Simulation summary

Crystal & Symmetry & Functional & Remark & Formation energy [eV per atom] \\
\hline
Sc$_{5}$HfCu$_{4}$ & P4/mmm & AM05 & doubtful: it includes the strain energy of another functional's geometry & -0.17 \\
MgZn3Hg2S2Se4 & Cm & r2SCAN & - & -0.76 \\